DFT results

1. CoCuCr2O8 (space group C2/m): DFT (PBEsol) (remark: doubtful: the cell and its end members may not have kept one structure) energy of mixing ΔE_mix (reference states: CuCrO4 and CoCrO4, both in space group Cmcm) -43.04 meV atom⁻¹